triclinic C₁₇H₁₄N₂O (space group P1̄, #2); r2SCAN+rVV10; volume per atom 9.3 Å3/atom
orthorhombic CsTl (space group Fddd, #70); DFT-r2SCAN; volume per atom 48.7 Å3/atom
hexagonal Ir₆Si₄Zr (space group P6̄m2, #187); DFT-r2SCAN; Zr 4d orbital occupancy per atom 2.9; barycentre of the filled part of the Zr 4d band referenced to the Fermi energy -3.29 eV; Ir 5d orbital occupancy per atom 8.1; barycentre of the filled part of the Ir 5d band referenced to the Fermi energy -3.84 eV; Si 3p orbital occupancy per atom 2.8; barycentre of the filled part of the Si 3p band referenced to the Fermi energy -5.37 eV
monoclinic BaNiP (space group P2₁/c, #14); DFT-r2SCAN; interband part of Im ε(ω) at a photon energy of 0.5 eV 13; interband part of Im ε(ω) at a photon energy of 0.75 eV 19; interband part of Im ε(ω) at a photon energy of 1 eV 28; interband part of Im ε(ω) at a photon energy of 1.25 eV 28; interband part of Im ε(ω) at a photon energy of 1.5 eV 19; interband part of Im ε(ω) at a photon energy of 2 eV 9.5